DFT results

According to a learned potential (on structures that it relaxed and DFT didn't), Sm9Fe8Ge12O48 [C2, #5] (ion: Cu, by: interstitial, directions: 1) has a ML-potential diffusion barrier for interstitial copper along the most favourable path of 2.35 eV.